At the PBEsol+SOC level, ReVS₃Te (P3m1) (cell parameters taken from MoReS₃Te) shows a D(E) averaged from about 0.2 eV below to about 0.2 eV above E_F of 0.790 states/eV per atom, a maximum local spin moment of 0.333 μ_B and a largest orbital moment magnitude on any atom of 0.004 μ_B.
At the DFT-HSE06 level, FeRuSi8 (Cmmm) shows a cell volume per atom of 14.7 Å^3/atom.